clean (0001) surface of ruthenium, reaction Hf(NMe2)4 → C8H23HfN4* + H* (by C-H scission; Hf(NMe2)4 = tetrakis(dimethylamido)hafnium) at a full inhibitor layer of C6H6 (bound by C6H6 → C6H6*; 2.5 per nm²), less one molecule per cell,, 1.57 nm² supercell by r2SCAN+rVV10 (remark: an unconfirmed saddle; the inhibitors move aside, over an unknown barrier) -> reacting C-H distance at the transition state 1.59 Å, reacting H-Ru distance at the transition state 2.16 Å, reacting C-Ru distance at the transition state 2.44 Å
bare W(110), reaction Ru(tmm)(CO)3 → C7H5O3Ru* + H* (by C-H scission; Ru(tmm)(CO)3 = tricarbonyl(trimethylenemethane)ruthenium) at a full inhibitor layer of acetic acid (bound by AcOH → C2H3O2* + ½ H2; 7.4 per nm²), less one molecule per cell,, 1.48 nm² cell by r2SCAN+rVV10 -> reacting C-H distance at the transition state 1.69 Å, reacting H-W distance at the transition state 2.22 Å, reacting C-W distance at the transition state 2.16 Å
clean (111) surface of copper, reaction Ta(NMe2)5 → C10H29N5Ta* + H* (by C-H scission; Ta(NMe2)5 = pentakis(dimethylamido)tantalum) at a full inhibitor layer of acetic acid (bound by AcOH → C2H3O2* + ½ H2; 6.7 per nm²), 1.48 nm² supercell by r2SCAN+rVV10 (remark: the inhibitors move aside, over an unknown barrier) -> reacting C-H distance at the transition state 1.82 Å, reacting H-Cu distance at the transition state 2.24 Å, reacting C-Cu distance at the transition state 3.33 Å